Simulation summary

According to r²SCAN, Mn4PN5 (#5) has a formation energy from the elements of -0.60 eV/atom.

According to r²SCAN, CoOsTaO6 (P42nm) has a calculated density of 8.82 g/cm³, a decomposition energy (negative if stable) of 32 meV per atom and a cohesive energy Ec of 6.11 eV/atom.

According to G0W0 from HSE06, barium imide (#107) has a minimum direct G0W0 band gap (HSE06 starting point) of 3.47 eV and an excess of the smallest direct quasiparticle bandgap over the fundamental one in one-shot GW from HSE06 of 0.00 eV.

According to HSEsol, CuCdBS3 (#1) has a formation energy from the elements of -0.53 eV/atom.

At the HSE level, Cs2RbBiF6 (Fm-3m) shows a theoretical Eg of 6.10 eV.

According to r²SCAN, NaRuSb (#129) (nonmagnetic calculation) has a bulk modulus B of 49 GPa.

According to r²SCAN, CsNbF6 (Fm-3m) has a formation energy from the elements of -3.39 eV/atom.

According to r2SCAN+rVV10, K2AgCuO4 (Amm2) has a magnetic moment of 0.00 Bohr magnetons per atom.